compound & symmetry & system & method & remark & conduction-band effective mass [m_0] \\
\hline
ZnCaSeTe & P3m1 & - & GLLB-SC & - & 0.15 \\
In4Ga2P3As3 & Cm & -1% biaxial strain in the (001) plane & PBEsol & doubtful: the gap is so narrow that the bands may be inverted & 0.03 \\
Pb2SnTiO6 & P4mm & - & LDA & doubtful & 0.74 \\
Mo$_3$WS$_5$Se$_3$ & Cm & - & GFN1-xTB (tight binding) & doubtful & 0.97 \\
sodium tellurate(IV) (Na$_2$TeO$_3$) & Pma2 & - & PBEsol & - & 0.97 \\
ZnLaPO & P4/nmm & -1% equibiaxial strain in (100) & PBE & - & 0.26 \\
SnPtS4 & P2/m & - & rev-vdW-DF2 & - & 0.59 \\
InGaN2 & Cm & -0.8% uniaxial strain along [100] & GLLB-SC & - & 0.09 \\
MgCaPCl & R3m & - & GLLB-SC & - & 0.48 \\
ordered Cd$_{0.5}$Zn$_{0.5}$S & P3m1 & uniaxial strain ε = -0.75% along [1-100] & WC & - & 0.13 \\
Al$_3$YO$_6$ & C2/m & -3.6% equibiaxial strain in (001), other strain components zero & PBE & - & 0.41 \\
InY$_2$N$_3$ & Immm & - & LAK & - & 0.41 \\